Calculated properties

Within DFT (LDA), the Na$_{6}$SiTe(11$\bar{2}$0) surface (P$\bar{6}$m2) (5.3-Å-thick slab) is found to have a D(E) averaged from about 0.2 eV below to about 0.2 eV above E$_{F}$ of 0.231 states/eV per atom.

Hg4ZnTe5 (Imm2) was studied in DFT (LDA), where its B$_{0}$ equals 49 GPa.